Computed values

crystal	functional	remark	result
BaZrO3 (110) (Pm-3m)/MgB7 (011) (Imma) junction, lattice match 2	r2SCAN+rVV10	-	work of separation 1.98 J/m²; shortest distance across 1.48 Å; interface dipole -1.91 eV
MoP (0001) (P-6m2)/ScAl3N4 (010) (Cm) [wurtzite (11-20)] junction	r2SCAN+rVV10	this method failed a lab check: work of separation	work of separation 3.20 J/m²
HfO2 (110) (Fm-3m)/ZnSe (110) (F-43m) heterointerface	r2SCAN+rVV10 with HSE06 band edges	-	valence offset (film less substrate) -2.10 eV; conduction offset (film less substrate) 0.995 eV
CaF2 (111) (Fm-3m)/Rb2PtCl6 (111) (Fm-3m) heterointerface	r2SCAN+rVV10 with HSE06 band edges	-	valence offset (film less substrate) -1.59 eV; conduction offset (film less substrate) 4.89 eV
Sb (0001) on lithium niobate-structured LiNbO3 (11−20)	r2SCAN+rVV10 with HSE06 band edges	-	electron barrier 1.25 eV
Rh2P (100) (Fm-3m)/BaTiO3 (100) (P4mm) junction	r2SCAN+rVV10	-	shortest distance across 2.08 Å; interface dipole -0.416 eV
Pm-3m ScPt3(110) on Fd-3m CoAl2O4(110), fit 2	r2SCAN+rVV10	this method failed a lab check: work of separation	work of separation 1.86 J/m²
HfO2 (110) (Fm-3m)/InP (110) (F-43m) heterointerface	r2SCAN+rVV10 with HSE06 band edges	-	valence offset (film less substrate) -2.94 eV; conduction offset (film less substrate) 1.11 eV
ZnTe (110) (F-43m)/CdSnAs2 (110) (I-42d) heterointerface	r2SCAN+rVV10 with HSE06 band edges	-	valence offset (film less substrate) -0.197 eV
RuGa2 (001) (Fddd)/AlAs (111)A (F-43m) heterointerface	r2SCAN+rVV10 with HSE06 band edges	-	valence offset (film less substrate) 0.868 eV; conduction offset (film less substrate) -0.522 eV
As2Te3 (100) (C2/m) contacted by TiAl (110) (P4/mmm)	r2SCAN+rVV10 with HSE06 band edges	this method failed a lab check: a barrier's change between two metals on one substrate	electron barrier 0.256 eV; hole barrier 0.409 eV
Fm-3m Au(100) on P-1 HfZrO4(110) [baddeleyite (110)]	r2SCAN+rVV10 with HSE06 band edges	this method failed a lab check: a barrier's change between two metals on one substrate	electron barrier 2.66 eV; hole barrier 2.71 eV
P-6m2 TaN(10-10) on Fm-3m ZrO2(110), fit 2	r2SCAN+rVV10	this method failed a lab check: work of separation	work of separation 1.29 J/m²
LaH2 (111) (Fm-3m)/Ti (10-11) (P63/mmc) junction, lattice match 3	r2SCAN+rVV10	-	work of separation 2.12 J/m²; shortest distance across 1.94 Å; contact potential -1.40 eV
β-(AlxGa1−x)2O3 (x = 0.25)–β-Al0.25In0.25Ga1.5O3 heterointerface, pseudomorphic on β-Ga2O3(−201)	a dielectric-dependent hybrid with spin–orbit coupling	this method failed a lab check: barrier for holes	hole barrier from the first layer into the second -0.101 eV
InGaN2 (100) (Pmc21) [wurtzite (11-20)]/Ba3Nb2O8 (0001) (R-3m) junction	r2SCAN+rVV10	-	work of separation 0.780 J/m²; shortest distance across 2.24 Å; interface dipole 2.74 eV
In0.4375Ga0.5625Sb/In0.125Al0.875Sb on InAs(001)	HSE06 with spin–orbit coupling	-	electron barrier from the first layer into the second 0.518 eV; hole barrier from the first layer into the second 0.464 eV; calculated first layer's gap 0.333 eV; calculated second layer's gap 1.32 eV
Au (111) (Fm-3m)/LaYO3 (110) (Pnma) junction, lattice match 3	r2SCAN+rVV10	-	shortest distance across 2.22 Å; interface dipole 2.47 eV
SiC (111)A (F-43m)/Be2C (111) (Fm-3m) junction, lattice match 2	r2SCAN+rVV10	-	work of separation 4.16 J/m²; shortest distance across 1.80 Å; interface dipole 0.900 eV
SnTe (100) (Fm-3m)/BaTiO3 (100) (P4mm) junction	r2SCAN+rVV10	-	work of separation 0.569 J/m²; shortest distance across 2.20 Å; interface dipole 0.186 eV
In0.75Al0.0625Ga0.1875As–In0.3125Al0.6875As0.125Sb0.875 heterointerface, pseudomorphic on In0.875Ga0.125As(001)	HSE06 with spin–orbit coupling	-	electron barrier from the first layer into the second 1.19 eV; hole barrier from the first layer into the second -0.429 eV; calculated first layer's gap 0.442 eV; calculated second layer's gap 1.21 eV
ZrSiO4 (100) (I41/amd)/InGaO3 (0001) (P63/mmc) heterointerface	r2SCAN+rVV10 with HSE06 band edges	-	valence offset (film less substrate) 0.282 eV; conduction offset (film less substrate) 3.47 eV
AgAlSe2 (101) (I-42d)/SrCN2 (01-12) (R-3m) heterointerface	r2SCAN+rVV10 with HSE06 band edges	-	valence offset (film less substrate) 0.978 eV; conduction offset (film less substrate) -1.12 eV
BaSiF6 (10-10) (R-3m)/SrZrN2 (10-14) (R-3m) junction	r2SCAN+rVV10	-	work of separation 0.418 J/m²; shortest distance across 2.56 Å; interface dipole 0.0705 eV